{"formula": "Si dangling bond (backed by two Si and one O) near the interface of SiO2 on Si(001) under 1.5% biaxial compression", "case": "in the silicon, 0.8 Å away from interface 2", "xc": "HISS", "remark": "one site in one model; shallow levels aren't counted", "stable charge with the Fermi level at the VBM of Si [e]": 1, "stable charge with the Fermi level at the CBM of Si [e]": 0.00}